Computed values

We ran PBE on the CoFe(010) surface in P2_1/m (film 6.0 angstroms in thickness) and found that its calculated VBM–CBM gap is 0.0 eV. In the lab, bulk CoFe (phase not stated) shows a band gap of 0 eV (metallic, no gap).